DFT results

| compound | symmetry | method | result | expt. |
|---|---|---|---|---|
| CrHfN | P4/nmm | r2SCAN | spectral reflectance R(λ) at 450 nm 47 %; spectral reflectance R(λ) at 550 nm 49 %; spectral reflectance R(λ) at 633 nm 48 %; spectral reflectance R(λ) at 650 nm 47 % | - |
| Sb(SH)S | Pnma | r2SCAN + SOC | Eg (r2SCAN+SOC) 1.95 eV | - |
| V3SnCl8 | R-3m | r2SCAN+U+rVV10 | abs(m_spin) on V (SOC) 2.52 Bohr magnetons | - |
| ZnPd2Mn | P4/mmm | r2SCAN | magnetic moment per atom 1.2 μ_B/atom | - |
| CsGe | I4_1/acd | r2SCAN | rigidity modulus 8.1 GPa; elastic modulus (E) 20.5 GPa; Poisson's coefficient ν 0.27; density ρ 4.37 g cm⁻³; modulus of hydrostatic compression 14.9 GPa; AU 0.10 | CsGe (cubic, P-43n): density 4.28 g/cm³ |
| AgAs15 | P-1 | r2SCAN+rVV10 | me* at 21° from [1−10] 0.22 m_e; effective mass of electrons at an angle of 12° to the normal of the ab plane 0.78 m_e; me* at 6° from [110] 2.2 m_e | - |
| Sn2Mg5La | Immm | r2SCAN | formation energy from the elements -0.3 eV per atom | - |
| SnRuMnNb | F-43m | r2SCAN | 5s orbital population per Sn atom (occupied states) 1.3; band center ε_5s − EF of occupied Sn states -9.19 eV; 5p orbital population per Sn atom (occupied states) 3.0; band center ε_5p − EF of occupied Sn states -4.30 eV | - |
| Ga2AuPt9 | P4/mmm | r2SCAN | plasma energy ħω_p 4.47 eV; √⟨v_F²⟩ 3.52 ×10⁵ m/s; ρ·λ 9.73 ×10⁻¹⁶ Ω m²; lowest plasma frequency ωp 3.43 eV; ħω_p (max) 4.91 eV; resistivity–mean free path product along the best axis 8.09 ×10⁻¹⁶ Ω m² | - |
| CaAg3Te3 | R-3 | r2SCAN+rVV10 | formation energy from the elements -0.5 eV per atom | - |
| TlGd2Cu3S5 | Cmcm | r2SCAN | 6s orbital population per Tl atom (occupied states) 1.9; band center ε_6s − E_VBM of occupied Tl states -4.81 eV; 6p orbital population per Tl atom (occupied states) 0.9; 5d orbital population per Gd atom (occupied states) 2.0; 4f orbital population per Gd atom (occupied states) 7.1; band center ε_4f − E_VBM of occupied Gd states -4.75 eV | - |
| Zn3ScGaO6 | R3m | r2SCAN | rigidity modulus 57.8 GPa; elastic modulus (E) 156 GPa; Poisson's coefficient ν 0.35; density ρ 5.35 g cm⁻³; modulus of hydrostatic compression 171 GPa; AU 0.20 | - |